First-principles data

Compound, System, Functional, Remark, Result
amorphous InGaZnO4 with 6.9 OH per nm², "surface O atom (bonded to 2 Zn, and to Zr of the adsorbate; 0.3 Å below the adsorbate-free surface's top heavy atom) beside the adsorbed product of the step O-H* + O-ZrCl3* → (O)2ZrCl2* + HCl (earlier: ZrCl4 binds at O-H and loses Cl as HCl), coverage 0.86 per nm²", PBEsol ΔSCF on r2SCAN+rVV10 geometries, "its lab check passed, but had no case like this; one small patch, and a learned potential made the glass; the surface is metastable, as it has a lower form; the product may have lower forms", "O 1s binding energy (referenced to the vacuum level of the adsorbate-free surface, calibrated to one measured line) 534.83 eV; O 1s CLS relative to the substrate component 0.19 eV"
hydroxylated (0001)-oriented α-Al2O3 slab with 5.1 singly coordinated and 5.1 bridging OH groups per nm², "surface O atom (bonded to 2 H and Al; donating 2 H bonds to O; 0.3 Å below the adsorbate-free surface's top heavy atom) beside intact adsorbed acetylacetone (enol), coverage 0.73 per nm²", HSE06 ΔSCF on r2SCAN+rVV10 geometries, a bond of the surface opens, "O 1s binding energy (referenced to the vacuum level of the adsorbate-free surface, calibrated to one measured line) 539.25 eV; O 1s CLS relative to the substrate component 2.76 eV"
surface-hydroxylated m-HfO2(-111) (2.3 OH_t and 2.3 OH_br per nm²), "surface O atom (bonded to 2 H and Hf; 0.2 Å above the adsorbate-free surface's top heavy atom) beside intact adsorbed TiI4, coverage 0.76 per nm²", HSE06 ΔSCF on r2SCAN+rVV10 geometries, "its lab check passed, but had no case like this; a bond of the surface opens", "O 1s binding energy (referenced to the vacuum level of the adsorbate-free surface, calibrated to one measured line) 539.26 eV; O 1s CLS relative to the substrate component 4.06 eV"
bare W(110) surface, "O atom (in C8H10O2Ru; bonded to C, and to W of the surface) of the adsorbed product of the step Ru(dmbd)(CO)3 → Ru(dmbd)(CO)2* + CO* (dmbd = 2,3-dimethylbutadiene), coverage 0.88 per nm²", r2SCAN ΔSCF on r2SCAN+rVV10 geometries, "its lab check passed, but had no case like this; the product may have lower forms", O 1s core-level binding energy relative to EF (calibrated against one experimental peak) 530.66 eV
(001)-oriented anatase TiO2 after surface hydroxylation (4.7 × 10¹⁴ terminal OH groups/cm²), "surface O atom (bonded to H and Ti, and to Al of the adsorbate; donating an H bond to O; level with the adsorbate-free surface's top heavy atom) beside the adsorbed product of the step O-H* + AlCl3 → O-AlCl2* + HCl, coverage 0.78 per nm²", HSE06 ΔSCF on r2SCAN+rVV10 geometries, "its lab check passed, but had no case like this; the real surface's full reconstruction is left out; the product may have lower forms", "O 1s binding energy (referenced to the vacuum level of the adsorbate-free surface, calibrated to one measured line) 537.86 eV; O 1s CLS relative to the substrate component 2.11 eV"
clean monoclinic ZrO2(-111) surface, "surface O atom (bonded to 2 Zr, and to Si of the adsorbate; 0.1 Å above the adsorbate-free surface's top heavy atom) beside intact adsorbed SiH2Cl2, coverage 0.75 per nm²", r2SCAN ΔSCF on r2SCAN+rVV10 geometries, "its lab check passed, but had no case like this; at best metastable, as a reacted form is lower", "O 1s binding energy (referenced to the vacuum level of the adsorbate-free surface, calibrated to one measured line) 535.83 eV; O 1s CLS relative to the substrate component 0.68 eV; initial-state component of the O 1s binding energy shift with respect to the substrate line 0.04 eV; final-state contribution to the O 1s core-level shift relative to the substrate peak 0.64 eV"
"ZnO(10-10) (wurtzite), hydroxylated, with 3.0 terminal OH/nm², 3.0 bridging OH/nm² and 3.0 H2O/nm²", "O atom (in ClMoO2; bonded to Mo; one of 2 alike) of reacted MoO2Cl2 (split into ClHMoO3 (with OH from the slab, with no bond to the surface) and Cl (on Zn)), coverage 0.75 per nm²", PBEsol ΔSCF on r2SCAN+rVV10 geometries, "its lab check passed, but had no case like this; other products may be lower; less sure, as electrons probably drifted into a level that the hole pulls down", "O 1s binding energy (referenced to the vacuum level of the adsorbate-free surface, calibrated to one measured line) 536.09 eV; O 1s CLS relative to the substrate component 1.04 eV"
bare Cu2O(111), "surface O atom (bonded to Cu, and to C and Zn of the adsorbate; 1.1 Å above the adsorbate-free surface's top heavy atom) beside reacted ZnEt2 (split into C2H5Zn (on Cu and O) and C2H5O (with O from the slab, with no bond to the surface)), coverage 0.81 per nm²", HSE06 ΔSCF on r2SCAN+rVV10 geometries, "its lab check passed, but had no case like this; another termination may be more stable; the surface is metastable, as it has a lower form; includes a rearrangement of the slab; other products may be lower", "O 1s binding energy (referenced to the vacuum level of the adsorbate-free surface, calibrated to one measured line) 536.64 eV; O 1s CLS relative to the substrate component 0.97 eV"
"Si0.5Ge0.5(100)-p(2×2) (clean, asymmetric-dimer model)", "O atom (bonded to 2 Si of the surface) of reacted O2 (split into O (on Si) and O (on Ge and Si)), coverage 0.82 per nm²", PBEsol ΔSCF on r2SCAN+rVV10 geometries, one random arrangement of the alloy; other products may be lower, "O 1s binding energy (referenced to the vacuum level of the adsorbate-free surface, calibrated to one measured line) 535.82 eV"
"hydroxylated α-cristobalite SiO2(101) (single silanols, 4.9 OH/nm²)", "O atom (in FeHO; bonded to H and Fe; accepting an H bond from O) of the adsorbed product of the step O-Fe(C5H5)* + H2O → O-Fe(OH)* + CpH (earlier: FeCp2 binds at O-H and loses Cp as CpH), coverage 0.61 per nm²", HSE06 ΔSCF on r2SCAN+rVV10 geometries, "its lab check passed, but had no case like this; the product may have lower forms", "O 1s binding energy (referenced to the vacuum level of the adsorbate-free surface, calibrated to one measured line) 537.04 eV; O 1s CLS relative to the substrate component -0.91 eV"
GaN(0001) with 0.75 ML OH and 0.25 ML H2O together capping every top Ga atom, "surface O atom (bonded to H and Ga; accepting an H bond from O, donating an H bond to O; 0.1 Å below the adsorbate-free surface's top heavy atom; one of 2 alike) beside the adsorbed product of the step O-H* + ZnEt2 → O-ZnEt* + C2H6, coverage 0.95 per nm²", r2SCAN ΔSCF on r2SCAN+rVV10 geometries, "its lab check passed, but had no case like this; the slab has an unscreened polarization field; the surface is metastable, as it has a lower form; the slab's own field lowers the top's lines by roughly 0.2 eV against the substrate's; the product may have lower forms", "O 1s binding energy (referenced to the vacuum level of the adsorbate-free surface, calibrated to one measured line) 536.44 eV"
"hydroxylated bixbyite In2O3(111), with 3.4 bridging OH per nm²", "O atom (in HO2; bonded to O, and to 2 In of the surface) of the adsorbed product of the step OH* + H2O2 → OOH* + H2O, coverage 0.56 per nm²", HSE06 ΔSCF on r2SCAN+rVV10 geometries, "the product may have lower forms; less sure, as electrons probably drifted into a level that the hole pulls down", "O 1s binding energy (referenced to the vacuum level of the adsorbate-free surface, calibrated to one measured line) 536.49 eV; O 1s CLS relative to the substrate component 2.66 eV"
hydroxylated β-Ga2O3(010) at a terminal OH coverage of 5.8 nm⁻² and a bridging OH coverage of 5.8 nm⁻², "surface O atom (bonded to 2 Ga, and to Ga of the adsorbate; 1.8 Å below the adsorbate-free surface's top heavy atom) beside the adsorbed product of the step O-GaMe2* + H2O → O-GaMe(OH)* + CH4 (earlier: GaMe3 binds at O-H and loses Me as CH4), coverage 0.73 per nm²", HSE06 ΔSCF on r2SCAN+rVV10 geometries, "its lab check passed, but had no case like this; the product may have lower forms", "O 1s binding energy (referenced to the vacuum level of the adsorbate-free surface, calibrated to one measured line) 536.08 eV; O 1s CLS relative to the substrate component 0.33 eV"
Ti3AlC(001)/monoclinic HfO2(001)/Ti3AlC(001), O atom (bonded to 4 Hf at 2.11 to 2.37 Å; 3.7 Å from the defect's centre; 4.3 Å into the monoclinic HfO2(001) from the electrode's outer plane) at H on O's site (1.6 Å into the monoclinic HfO2(001) from the electrode's outer plane) in a stack, r2SCAN ΔSCF, atoms' shifts narrowly missed their lab check; one small model of the interface; the stack's own moments are left out; the oxide's binding energies are probably too high, "O 1s BE (vs. EF, calibrated to one measured line) 531.69 eV"
pristine CoSi2(111) terminated by a complete Si–Co–Si triple layer, "O atom (bonded to C; one of 7 alike) of intact adsorbed Co2(CO)8, coverage 0.91 per nm²", r2SCAN ΔSCF on r2SCAN+rVV10 geometries, "its lab check passed, but had no case like this; at best metastable, as a reacted form is lower; a charge-transfer final state, so the main line may lie higher", O 1s core-level binding energy relative to EF (calibrated against one experimental peak) 533.16 eV
amorphous Ta2O5 with 4.7 OH groups/nm², "surface O atom (bonded to 2 H and Ta; donating an H bond to Cl; 2.0 Å below the adsorbate-free surface's top heavy atom) beside reacted HCl (split into Cl (on Ta) and H (on O)), coverage 0.79 per nm²", PBEsol ΔSCF on r2SCAN+rVV10 geometries, "its lab check passed, but had no case like this; one small patch, and a learned potential made the glass; the surface is metastable, as it has a lower form; other products may be lower", "O 1s binding energy (referenced to the vacuum level of the adsorbate-free surface, calibrated to one measured line) 538.64 eV; O 1s CLS relative to the substrate component 3.30 eV"
bare Cu(111), "O atom (bonded to C and Si; one of 3 alike) of intact adsorbed Si(OEt)4, coverage 0.67 per nm²", r2SCAN ΔSCF on r2SCAN+rVV10 geometries, "its lab check passed, but had no case like this", O 1s core-level binding energy relative to EF (calibrated against one experimental peak) 532.70 eV
monoclinic HfO2(010) with platinum(111) top and bottom electrodes, added O atom (bonded to 1 Pt at 2.00 Å and 2 Hf at 2.06 to 2.07 Å; 1.9 Å into the monoclinic HfO2(010) from the electrode's outer plane) at interstitial O (1.9 Å into the monoclinic HfO2(010) from the electrode's outer plane) in a stack, LAK ΔSCF on r2SCAN geometries, atoms' shifts narrowly missed their lab check; one small model of the interface; the oxide's binding energies are probably too high, "O 1s BE (vs. EF, calibrated to one measured line) 529.29 eV"
"Si(111), with one OH on each top Si atom", "surface O atom (bonded to H and Si, and to Zr of the adsorbate; donating an H bond to Cl; level with the adsorbate-free surface's top heavy atom) beside reacted ZrCl4 (split into Cl3Zr (on O) and Cl (with no bond to the surface)), coverage 0.87 per nm²", HSE06 ΔSCF on r2SCAN+rVV10 geometries, "its lab check passed, but had no case like this; an idealized termination; other products may be lower", "O 1s binding energy (referenced to the vacuum level of the adsorbate-free surface, calibrated to one measured line) 536.43 eV"
"o-phase Hf0.5Zr0.5O2 MIM stack (TiN(111) electrodes, O excess of 5.6 atoms nm⁻²)", O atom (bonded to 2 Hf at 2.02 to 2.15 Å and 1 Zr at 2.03 Å; 3.1 Å from the defect's centre; 4.2 Å into the orthorhombic Hf0.5Zr0.5O2 from the electrode's outer plane that the polarization points away from) at Si on Zr's site (3.2 Å into the orthorhombic Hf0.5Zr0.5O2 from the electrode's outer plane that the polarization points away from) in a stack, r2SCAN ΔSCF, atoms' shifts narrowly missed their lab check; one small model of the interface; the oxide has a head-to-head domain wall; the oxide's binding energies are probably too high, "O 1s BE (vs. EF, calibrated to one measured line) 531.16 eV"
bare Pt(111) surface, "O atom (in C3NiO3; bonded to C; O-C 1.16 Å; one of 2 alike) of the adsorbed product of the step Ni(CO)4 → Ni(CO)3* + CO*, coverage 0.94 per nm²", PBEsol ΔSCF on r2SCAN+rVV10 geometries, "its lab check passed, but had no case like this; the program warned about the relaxation's electronic state; the product may have lower forms", O 1s core-level binding energy relative to EF (calibrated against one experimental peak) 531.47 eV
C-type (bixbyite) Y2O3(111) without adsorbates, "O atom (in CHO2; bonded to C, and to 2 Y of the surface) of reacted HCOOH (split into CHO2 (on Y) and H (on O)), coverage 0.52 per nm²", HSE06 ΔSCF on r2SCAN+rVV10 geometries, "its lab check passed, but had no case like this; other products may be lower", "O 1s binding energy (referenced to the vacuum level of the adsorbate-free surface, calibrated to one measured line) 537.04 eV; O 1s CLS relative to the substrate component 3.29 eV"
"stack of ZrO2 (monoclinic, (010) orientation) between TiN(001) electrodes with its oxygen content raised by 5.5 atoms/nm²", O atom (bonded to 1 Ti at 1.95 Å and 2 Zr at 1.99 to 2.49 Å; 2.8 Å from the defect's centre; 2.0 Å into the monoclinic ZrO2(010) from the electrode's outer plane) at F on N's site (in the electrode's outer plane) in a stack, r2SCAN ΔSCF, atoms' shifts narrowly missed their lab check; one small model of the interface; the oxide's binding energies are probably too high, "O 1s BE (vs. EF, calibrated to one measured line) 529.65 eV"
bare Al(111) surface, "O atom (bonded to 3 Al of the surface) of the adsorbed product of the step OMe* → O* + CH3* (earlier: OMe is adsorbed alone), coverage 0.91 per nm²", RPBE ΔSCF on r2SCAN+rVV10 geometries, "its lab check passed, but had no case like this; the product may have lower forms", O 1s core-level binding energy relative to EF (calibrated against one experimental peak) 530.87 eV
"Ge(100)-(2×1), with one OH and one H on each dimer, and every OH on the same side of the row", "surface O atom (bonded to 2 H and Ge; donating an H bond to Br, donating an H bond to O; level with the adsorbate-free surface's top heavy atom) beside reacted HBr (split into Br (with no bond to the surface) and H (on O)), coverage 0.78 per nm²", HSE06 ΔSCF on r2SCAN+rVV10 geometries, "its lab check passed, but had no case like this; other products may be lower", "O 1s binding energy (referenced to the vacuum level of the adsorbate-free surface, calibrated to one measured line) 538.08 eV"
1 ML H(fcc)/Ru(0001), "O atom (bonded to C and Si; one of 3 alike) of intact adsorbed (3-aminopropyl)triethoxysilane, coverage 0.63 per nm²", PBEsol ΔSCF on r2SCAN+rVV10 geometries, "its lab check passed, but had no case like this; at best metastable, as a reacted form is lower; the hole is probably overscreened in this small cell", O 1s core-level binding energy relative to EF (calibrated against one experimental peak) 532.74 eV
surface-fluorinated rutile SnO2(110) (4.7 F_t and 4.7 F_br per nm²), "O atom (in Cl2MoO2; bonded to Mo) of reacted MoO2Cl2 (turned into Cl2FMoO2 (with F from the slab, on F and Sn)), coverage 0.78 per nm²", HSE06 ΔSCF on r2SCAN+rVV10 geometries, "its lab check passed, but had no case like this; other products may be lower", "O 1s binding energy (referenced to the vacuum level of the adsorbate-free surface, calibrated to one measured line) 538.03 eV; O 1s CLS relative to the substrate component -0.72 eV"
hydroxylated (0001) surface of hexagonal La2O3 with 10.0 OH groups per nm², "surface O atom (bonded to 5 La; 3.2 Å below the adsorbate-free surface's top heavy atom) beside the adsorbed product of the step O-H* + O-Hf(C5H5)(NMe2)2* → (O)2Hf(C5H5)(NMe2)* + HNMe2 (earlier: HfCp(NMe2)3 binds at O-H and loses NMe2 as HNMe2), coverage 0.83 per nm²", HSE06 ΔSCF on r2SCAN+rVV10 geometries, "its lab check passed, but had no case like this; one of several forms of this termination; the surface is metastable, as it has a lower form; the product may have lower forms; a little less sure, as it converged slowly", "O 1s binding energy (referenced to the vacuum level of the adsorbate-free surface, calibrated to one measured line) 531.62 eV"
(0001)-oriented β-Si3N4 with surface concentrations of 6.0 × 10¹⁴ OH/cm² and 6.0 × 10¹⁴ NH/cm², "surface O atom (bonded to Si, and to Zr of the adsorbate; accepting an H bond from N; level with the adsorbate-free surface's top heavy atom) beside intact adsorbed ZrCl4, coverage 0.67 per nm²", HSE06 ΔSCF on r2SCAN+rVV10 geometries, "its lab check passed, but had no case like this; the surface is metastable, as it has a lower form; a bond of the surface opens", "O 1s binding energy (referenced to the vacuum level of the adsorbate-free surface, calibrated to one measured line) 536.90 eV"
AlN(0001) with 0.75 ML OH and 0.25 ML H2O together capping every top Al atom, "surface O atom (bonded to H and Al; accepting an H bond from N, donating an H bond to O; level with the adsorbate-free surface's top heavy atom) beside reacted HNMe2 (turned into C2H8N (with H from the slab, with no bond to the surface)), coverage 1.00 per nm²", PBEsol ΔSCF on r2SCAN+rVV10 geometries, "its lab check passed, but had no case like this; the slab has an unscreened polarization field; the surface is metastable, as it has a lower form; the slab's own field lowers the top's lines by roughly 0.55 eV against the substrate's; other products may be lower", "O 1s binding energy (referenced to the vacuum level of the adsorbate-free surface, calibrated to one measured line) 536.02 eV"
amorphous HfO2 between TiN(111) electrodes with 5.2 more O per nm², mean line of the regular O atoms 3 to 5.5 Å from the metal in the amorphous HfO2 in a stack, LAK ΔSCF on r2SCAN geometries, "one small model of the interface; the stack has a lower, rebuilt form; the oxide's binding energies are probably too high", "O 1s BE (vs. EF, calibrated to one measured line) 531.87 eV"
monoclinic HfO2(010) between W(110) electrodes with 5.6 more O per nm², O atom (bonded to 2 W at 2.04 to 2.11 Å and 1 Hf at 2.05 Å; 3.6 Å from the defect's centre; 1.6 Å into the monoclinic HfO2(010) from the electrode's outer plane) at H on O's site (1.8 Å into the monoclinic HfO2(010) from the electrode's outer plane) in a stack, PBEsol ΔSCF on r2SCAN geometries, atoms' shifts narrowly missed their lab check; one small model of the interface; includes a wider rearrangement of the stack; the oxide's binding energies are probably too high, "O 1s BE (vs. EF, calibrated to one measured line) 530.56 eV"